First-principles data

trigonal CaYGa2Al2 [P-3m1, trigonal] by r2SCAN meta-GGA -> ρλ product along the least favorable axis 43.5 ×10⁻¹⁶ Ω m²
tetragonal ordered CaGa0.5Al0.5 [P4/mmm, tetragonal] by r2SCAN meta-GGA -> ρλ product along the least favorable axis 12.9 ×10⁻¹⁶ Ω m²
tetragonal CrPd5S [P4/mmm, tetragonal] by r2SCAN meta-GGA -> ρλ product along the least favorable axis 15.8 ×10⁻¹⁶ Ω m²
trigonal TiPt3Al2 [P-3m1, trigonal] by r2SCAN meta-GGA -> ρλ product along the least favorable axis 19.8 ×10⁻¹⁶ Ω m²